We ran PBEsol+SOC on Ga$_{2}$Co$_{2}$LaB (space group P4/mmm) and found that its net magnetic moment μ is 0.24 μ_B/atom. We ran r²SCAN on Mg$_{4}$Sr$_{4}$Si$_{3}$Ge (space group Pm) (remark: doubtful: the gap is so narrow that the bands may be inverted) and found that its orientationally averaged effective hole mass (harmonic average) is 0.249 m_0. When HfSeTe (space group P3m1) (+3% biaxial strain in the (0001) plane, other dimensions held) is calculated with SCAN+rVV10, the E(ε) − E(0) is 15.21 meV atom⁻¹ and the mean biaxial stress (tension positive) is 3.059 GPa. We ran HSE on Hf$_{4}$CN$_{3}$ (space group Pm$\bar{3}$m) and found that its N(E) within ~0.2 eV of E$_{F}$ is 0.211 states/eV per atom.